Within MACE-MPA-0 (machine-learned potential), Pb4SnSe2Te3 (Imm2) is found to have a lowest q = 0 optical phonon frequency ν_opt (minus sign if imaginary) of -82.28 cm-1.
The (010) surface of Ta5Mo (Cmmm) (20.8 Å film) was studied in r2SCAN, where its work function equals 4.87 eV.
Within PBEsol, the (010) surface of Ge4S2SeTe (P21/m) (9.8 Å film) is found to have an ionization potential of 4.66 eV.
Ta substituting for Zn in ZnTe (P6422) (1 in 12) was studied in LDA (remark: doubtful: the moment doesn't fit the electron count, so bands are partly filled on this k-mesh), where its total spin magnetic moment of the cell equals 0.670 μB and its highest spin moment of any atom equals 0.376 μB.
Cu2LaF6 (C2/m) was studied in PBEsol (remark: without LO-TO splitting), where its highest Γ-point phonon frequency equals 442 cm-1.
Pd4Cu (I4/mmm) was studied in r2SCAN, where its mean atomic volume equals 14.3 Å3/atom.
Within r2SCAN+rVV10, Ni4Rh (I4/m) (remark: doubtful: it includes the strain energy of another functional's geometry) is found to have an E_form of 0.00 eV/atom.
Within PET-MAD-S 1.6 (machine-learned potential), ordered FrZn0.5Cd0.5Sb0.25As0.75 (Imm2) is found to have an E_form of -0.45 eV/atom.